1. Rh(hfac)(CO)2 adsorbed on Rh(111) precovered with 4.5 C2H5 per nm², 1.57 nm² cell, hfac: hexafluoroacetylacetonate: rev-vdW-DF2 longest carbon-fluorine bond length in the adsorbate 1.36 angstrom